First-principles data

- PrSr2SbO6 [P21/c]: r2SCAN volumetric mass density 5.92 g/cm³, decomposition energy (negative if stable) -17 meV per atom [experiment: PrSr2SbO6 (tetragonal): density 6.02 g/cm³]
- Rb2HgH4 [Cmcm]: r²SCANh cell volume per atom 21.6 A^3/atom
- HgLi2SiO4 [Pnma]: r2SCAN volumetric mass density 5.65 g/cm³, decomposition energy (negative if stable) 21 meV per atom, atomisation energy per atom 4.59 eV per atom
- RuCo2V [Cmcm]: r2SCAN cell volume per atom 11.8 A^3/atom
- BeAg2SiSe2S2 [Pc]: r²SCAN+rVV10 B0 70 GPa
- SnNaP [P21/c]: r²SCAN+rVV10 magnetization M 0.00 μB per atom
- Ti3Mg2Se8 [P213]: r2SCAN B0 48 GPa
- CsCu2TaS4 [C2/m]: HSE06 cell volume per atom 23.2 A^3/atom